According to HISS, fluorine interstitial (F_i) in a-In-Ga-Zn-O with In:Ga:Zn = 1:3:6 (site average, E<sub>F</sub> at the conduction-band edge, referenced to ½F<sub>2</sub>) (remark: a learned potential made the glass; not checked against measurements) has a formation energy of the defect in the -1 charge state of -4.04 eV. According to rev-vdW-DF2, C* on Rh(111) with 6.0 pre-adsorbed N* per nm² (simulation cell of 1.01 nm² in the surface plane) (remark: this method missed its lab check on clean surfaces; the layer has a lower arrangement that the search missed) has an E<sub>f</sub> (vs. CH<sub>4</sub>(g), H<sub>2</sub>(g)) of 2.21 eV and a change in E<sub>ads</sub> with respect to the pristine surface (positive = less strongly bound) of 0.81 eV. According to rev-vdW-DF2, adsorbed CHCHCHC on the silicon-terminated (210) surface of HfSi (indexed with b < c < a) (remark: this method missed its lab check) has an E<sub>f</sub> (vs. CH<sub>4</sub>(g), H<sub>2</sub>(g)) of 4.04 eV. According to r2SCAN+rVV10//rev-vdW-DF2, W(CH<sub>3</sub>)<sub>3</sub>(ads) on Si-terminated WSi<sub>2</sub>(112), tetragonal phase (remark: the same calculation in rev-vdW-DF2 missed its lab check; some starts fell apart, so it may be short-lived) has an E<sub>form</sub> (ref. W(s), CH<sub>4</sub>(g), H<sub>2</sub>(g)) of 2.75 eV. At the HISS level, V_O near the a-HfO<sub>2</sub>/a-InGaZnO<sub>4</sub> interface (1.4 Å from interface 1 in a-InGaZnO<sub>4</sub>, coordinated by 1 Ga and 2 Zn, E<sub>F</sub> at the a-InGaZnO<sub>4</sub> VBM, chemical potential referenced to O<sub>2</sub> molecules) (remark: one site in one model; includes a wider rearrangement of the stack; the carrier is trapped on other atoms nearby; not converged with the cell's size; not checked against measurements) shows a formation energy, charge state +1 of -1.59 eV and a formation energy, charge state 0 of 1.59 eV. At the optB88-vdW//rev-vdW-DF2 level, RuCl(CO)* on Ru(0001) (remark: the same calculation in rev-vdW-DF2 missed its lab check) shows an E<sub>form</sub> (ref. Ru(s), CH<sub>4</sub>(g), H<sub>2</sub>O(g), HCl(g), H<sub>2</sub>(g)) of 0.21 eV. According to DD-PBE0, Cl interstitial in amorphous In<sub>2</sub>O<sub>3</sub> (at a site hosting a chloride anion at q = -1, Cl coordinated to two In (2.46 Å, 2.83 Å), E<sub>F</sub> = E<sub>C</sub>, ½Cl<sub>2</sub> reference) (remark: a learned potential made the glass; not checked against measurements; one site in one model; includes a lasting rearrangement of the glass) has a formation energy of the defect in the -1 charge state of -1.32 eV. According to rev-vdW-DF2, TiCp2 adsorbed on Al-terminated Al3Ti(110) (remark: this method missed its lab check; a bond is so stretched that an adsorbate may be little more than its pieces; some starts fell apart, so it may be short-lived) has an E<sub>form</sub> (ref. Ti(s), CH<sub>4</sub>(g), H<sub>2</sub>(g)) of 9.58 eV. According to r2SCAN+rVV10//rev-vdW-DF2, Ti(HN(CH3)2)(N(CH3)2)CpN adsorbed on N/Ti-terminated TiN(100) (remark: the same calculation in rev-vdW-DF2 missed its lab check; some starts fell apart, so it may be short-lived) has a formation energy referenced to solid Ti and gas-phase CH<sub>4</sub>, NH<sub>3</sub> and H<sub>2</sub> of 7.23 eV. According to r2SCAN+rVV10//rev-vdW-DF2, Hf(N(CH<sub>3</sub>)<sub>2</sub>) adsorbed on Hf/N-terminated HfN(100) (remark: the same calculation in rev-vdW-DF2 missed its lab check; the program warned about an electronic state) has a formation energy referenced to solid Hf and gas-phase CH<sub>4</sub>, NH<sub>3</sub> and H<sub>2</sub> of 2.00 eV. According to rev-vdW-DF2, Mo(CO)2* on O-precovered Mo(110), 11.4 O nm⁻² (in-plane cell area 1.75 nm²) (remark: this method missed its lab check on clean surfaces; the layer has a lower arrangement that the search missed) has a formation energy referenced to solid Mo and gas-phase CH<sub>4</sub>, H<sub>2</sub>O and H<sub>2</sub> of 3.97 eV. According to r2SCAN+rVV10//rev-vdW-DF2, adsorbed AlHI on Al-terminated RuAl(100) (remark: the same calculation in rev-vdW-DF2 missed its lab check) has a formation energy from bulk Al and gaseous HI of -1.85 eV. At the HISS level, an O vacancy near the interface of amorphous Al2O3 on amorphous InGa3Zn2O8 (3.1 Å into the amorphous Al2O3 from interface 2, at a site bonded to 3 Al, Fermi level at the VBM of amorphous InGa3Zn2O8, against O2 molecules) (remark: one site in one model; a lower structure may be missing; not checked against measurements) shows a formation energy, charge state +2 of -3.41 eV. According to optB88-vdW//rev-vdW-DF2, the Si(CH<sub>3</sub>)<sub>2</sub>(OC(CH<sub>3</sub>)(CHC(CH<sub>3</sub>)(O))) adsorbate on the (111) surface of iridium (remark: the same calculation in rev-vdW-DF2 missed its lab check) has a formation energy relative to CH<sub>4</sub>(g), H<sub>2</sub>O(g), SiH<sub>4</sub>(g) and H<sub>2</sub>(g) of 2.34 eV. At the optB88-vdW//rev-vdW-DF2 level, adsorbed CH<sub>3</sub>N on Si-terminated CoSi<sub>2</sub>(111) (remark: the same calculation in rev-vdW-DF2 missed its lab check) shows an E<sub>f</sub> [CH<sub>4</sub>(g)/NH<sub>3</sub>(g)/H<sub>2</sub>(g) reference] of 1.03 eV. According to DD-PBE0, substitutional F on the O site in amorphous In-Ga-O (In:Ga = 1:2) (O site with d(O–Ga) = 1.78 Å and d(O–In) = 2.05, 2.12 Å in the defect-free cell, ε<sub>F</sub> at CBM, μ = ½E(F<sub>2</sub>) and ½E(O<sub>2</sub>)) (remark: a learned potential made the glass; not checked against measurements; one site in one model; includes a lasting rearrangement of the glass) has a formation energy of the defect in the -1 charge state of -0.42 eV.